Simulation summary

- amorphous SiO2 with a surface OH density of 4.1 nm⁻², band of the antisymmetric N-C stretch of CH2 bonded to C and N (mixed with the rock of CH3 bonded to C; rock of CH2 bonded to C and N; one mode per cell) at the reacting site after the step O-H* + SiMe3(NEt2) → O-SiMe2(NEt2)* + CH4, lateral cell size 1.5 nm²: DFT (PBEsol) (remark: one small patch, and a learned potential made the glass; the product may have lower forms) mean length of the stretching bonds 1.484 Å